Simulation summary

Formula & Symmetry & Case & Functional & Remark & Result & experiment \\
\hline
Ti4TaWAl6 & C2/m & - & AM05 & - & cell volume per atom 16 Å3/atom & - \\
Ta3TiC2Sn2 & No. 156 & - & PBEsol & - & bulk modulus B0 136 GPa & - \\
wurtzite MgTe & - & +1.5% biaxial strain in (0001), no Poisson relaxation & HSE06 & - & calculated energy band gap 3.1 eV & unstrained MgTe (β, wurtzite, P63mc): band gap = 3.49 eV (direct) \\
Ta3Si4 & No. 139 & - & r2SCAN & - & electron-phonon resistivity at 300 K 15 μΩ-cm & - \\
ZrSn2S3Se3 & No. 156 & biaxially strained by -1% in the (0001) plane & HSE06+D3(BJ) & - & cell volume per atom 23 Å3/atom & - \\
SrLiO2 & No. 123 & - & PBEsol & - & E_form -1.9 eV per atom & - \\
Rb2MnBr4 & No. 139 & - & PBEsol+DMFT & not the ground state & calculated energy band gap 3.7 eV & - \\
ordered Ta3.5Nb0.5Pt & No. 38 & - & BEEF-vdW & - & electronic DOS in a window of about ±0.4 eV centered on the Fermi energy 1.045 states/eV per atom; mixing enthalpy with respect to Fmmm Nb4Pt and Fmmm Ta4Pt 2.971 meV per atom & - \\